{"formula": "Mg₁₄CoFeO₁₆", "sg": "Pmmm, #47", "xc": "r2SCAN+U", "average Bader charge of Mg [e]": 1.74, "average Bader charge of Co [e]": 1.31, "average Bader charge of Fe [e]": 1.39, "average Bader charge of O [e]": -1.70}
{"formula": "Pd₁₃Sb₂", "sg": "P-1, #2", "xc": "r2SCAN", "average Bader charge of Pd [e]": -0.11, "average Bader charge of Sb [e]": 0.74}
{"formula": "Tutton salt Cs₂Mn(SO₄)₂·6H₂O", "xc": "r2SCAN+U", "Vzz at the Cs nucleus [×10²¹ V/m²]": -2.59, "EFG asymmetry parameter η at the Cs site": 0.92, "magnitude of the Cs quadrupole coupling constant [MHz]": 0.214, "highest nuclear quadrupole resonance frequency of cesium [MHz]": 0.042, "Vzz at the Mn nucleus [×10²¹ V/m²]": -2.42, "EFG asymmetry parameter η at the Mn site": 0.70}
{"formula": "C₁₅H₁₄Br₂O₄", "sg": "P-1, #2", "xc": "r2SCAN+rVV10", "hole effective mass at 13° from the b axis [m_e]": 11, "a-axis hole effective mass [m_e]": 15}
{"formula": "TlNpVO₆", "sg": "C2, #5", "xc": "r2SCAN+U", "formation energy per atom [eV atom⁻¹]": -2.37}
{"formula": "CrNi₉Ge₂", "sg": "P4/mmm, #123", "xc": "r2SCAN", "Vzz at the Cr nucleus [×10²¹ V/m²]": 1.71, "EFG asymmetry parameter η at the Cr site": 0.00, "magnitude of the Cr quadrupole coupling constant [MHz]": 6.21, "highest nuclear quadrupole resonance frequency of chromium [MHz]": 3.10, "Vzz at the Ge nucleus [×10²¹ V/m²]": 0.34, "EFG asymmetry parameter η at the Ge site": 0.00}
{"formula": "C₂₂H₁₈CuN₂O₁₈Yb₂", "sg": "P-1, #2", "xc": "r2SCAN+rVV10", "Yb 4f orbital occupancy per atom": 13.1, "centre of gravity of the occupied Yb 4f states with respect to the top of the valence band [eV]": -1.87, "Cu 3d orbital occupancy per atom": 9.2, "centre of gravity of the occupied Cu 3d states with respect to the top of the valence band [eV]": -2.20, "C 2p orbital occupancy per atom": 2.3, "centre of gravity of the occupied C 2p states with respect to the top of the valence band [eV]": -5.51}
{"formula": "C₈H₁₆Cl₂CuHg₂N₈", "sg": "P-1, #2", "xc": "r2SCAN+rVV10", "average Bader volume per Cu atom [Å3]": 10.7, "average Bader volume per Hg atom [Å3]": 24.9, "average Bader volume per C atom [Å3]": 10.4, "average Bader volume per N atom [Å3]": 16.8, "average Bader volume per H atom [Å3]": 4.9, "average Bader volume per Cl atom [Å3]": 32.9}
{"formula": "Cs₂UOI₅", "sg": "I4mm, #107", "xc": "r2SCAN+U", "hull distance [meV atom⁻¹]": 64, "volumetric mass density [g/cm3]": 4.57}
{"formula": "HfZrCo", "sg": "Ima2, #46", "xc": "r2SCAN", "Hf 5d orbital occupancy per atom": 3.1, "Hf 5d-band center vs. EF (occupied states) [eV]": -1.85, "Zr 4d orbital occupancy per atom": 3.1, "Zr 4d-band center vs. EF (occupied states) [eV]": -1.84, "Co 3d orbital occupancy per atom": 7.8, "Co 3d-band center vs. EF (occupied states) [eV]": -2.16}
{"formula": "Mo4BeB3", "sg": "Pmm2", "xc": "r2SCAN", "Vzz at the Be nucleus [×10²¹ V/m²]": 0.04, "EFG asymmetry parameter η at the Be site": 0.34, "magnitude of the Be quadrupole coupling constant [MHz]": 0.054, "highest nuclear quadrupole resonance frequency of beryllium [MHz]": 0.028}
{"formula": "Yb₂Fe₁₂P₇", "sg": "P-6, #174", "xc": "r2SCAN", "Yb 5d partial density of states at the Fermi level per eV per Yb atom": 0.23, "Yb 4f partial density of states at the Fermi level per eV per Yb atom": 0.72, "Fe 3d partial density of states at the Fermi level per eV per Fe atom": 0.70, "P 3p partial density of states at the Fermi level per eV per P atom": 0.16}
{"formula": "CsCa(NO₂)₃", "sg": "R3, #146", "xc": "HSE06", "theoretical lowest direct bandgap [eV]": 4.72, "bandgap calculated with spin–orbit coupling (SOC) [eV]": 4.65}
{"formula": "Na₃Ni₂ScO₆", "sg": "C2/m, #12", "xc": "r2SCAN+U shifted to the HSE06 gap", "index of refraction at 589 nm for light polarized 13° from the c-axis": 1.96, "RI at 589 nm (vibration direction 33° from a)": 2.34, "index of refraction for b-polarized light (589 nm)": 2.59}
{"formula": "Sr₂CaSnH₂", "sg": "Cmcm, #63", "xc": "r2SCAN+rVV10", "NN Ca–H separation [Å]": 2.26, "NN Sr–H separation [Å]": 2.41, "NN Sr–Sn separation [Å]": 3.46}
{"formula": "KCr₅Se₈", "sg": "C2/m, #12", "xc": "HSE06", "theoretical band gap [eV]": 0.93}
{"formula": "Co2HfSi", "sg": "Cmcm", "xc": "r2SCAN", "bulk modulus K [GPa]": 175}
{"formula": "Na₂ZnCoF₆", "sg": "P2₁/c, #14", "xc": "r2SCAN+U", "mean atomic spin moment of cobalt including its induced spin density [μ_B]": 3}
{"formula": "BaCaGa₄", "sg": "Immm, #71", "xc": "r2SCAN", "C44 [GPa]": 25.8, "C55 [GPa]": 21.5, "C66 [GPa]": 40.6}
{"formula": "La₃Mg₂Pd₆", "sg": "Im-3m, #229", "xc": "r2SCAN", "local magnetic moment on La [μ_B]": 0.09}
{"formula": "Li₂SrTa₂O₇", "sg": "I4/mmm, #139", "xc": "r2SCAN with spin–orbit coupling", "hole-band spin splitting [meV]": 0.00, "valence-band linear Rashba/Dresselhaus spin-splitting coefficient [eV Å]": 0.00, "spin-orbit-induced spin splitting in the conduction band [meV]": 0.00, "CB spin-splitting coefficient α [eV Å]": 0.00}
{"formula": "Y₂Ru₂CP₂", "sg": "C2/m, #12", "xc": "r2SCAN", "ε1 at 633 nm": 1.1, "optical dielectric constant (imaginary part, 633 nm)": 20}
{"formula": "Cs₂RhBr₄F₂", "sg": "I4/mmm, #139", "xc": "r2SCAN+rVV10", "Nv at room temperature [cm^-3]": 8.7e+19, "VB1–VB2 splitting in the spin channel of the VBM [eV]": 0.02, "energy separation between the spin-up and spin-down valence-band maxima [eV]": 0.01}
{"formula": "Rh₂NiSi", "sg": "Fm-3m, #225", "xc": "r2SCAN", "optical reflectivity R at 450 nm [%]": 54, "optical reflectivity R at 550 nm [%]": 55, "optical reflectivity R at 633 nm [%]": 55, "optical reflectivity R at 650 nm [%]": 55}